Simulation summary

Within r2SCAN+U, Cu2NiMn3O8 (space group R-3m) (at 300 K) is found to have a lattice thermal conductivity of 5.3 W/(m K), an isotopically pure lattice thermal conductivity of 5.4 W/(m K), a lattice thermal conductivity in 100 nm grains of 3.8 W/(m K), a lattice thermal diffusivity of 1.7 mm²/s, an isochoric heat capacity of 3.16 MJ/(m³ K) and a heat capacity weighted anharmonic linewidth percent of frequency of 2.7.
monoclinic CuNb2O6 (space group P21/c) (at 600 K) was studied in r²SCAN, where its lattice thermal conductivity (a) equals 3.2 W/(m K), its lattice thermal conductivity (b) equals 1.9 W/(m K) and its lattice thermal conductivity (c) equals 2.0 W/(m K).
Pa2N3Cl (space group C2/m, No. 12) (at 300 K) was studied in r2SCAN+rVV10, where its lattice thermal conductivity (a) equals 1.4 W/(m K), its lattice thermal conductivity (b) equals 9.1 W/(m K) and its lattice thermal conductivity (c) equals 7.8 W/(m K).
SnSi2O6 (space group C2/c, No. 15) (at 300 K) was studied in r²SCAN, where its lattice thermal conductivity equals 13 W/(m K), its isotopically pure lattice thermal conductivity equals 13 W/(m K), its lattice thermal conductivity in 100 nm grains equals 7.3 W/(m K), its lattice thermal diffusivity equals 5.9 mm²/s, its isochoric heat capacity equals 2.18 MJ/(m³ K) and its heat capacity weighted anharmonic linewidth percent of frequency equals 1.2.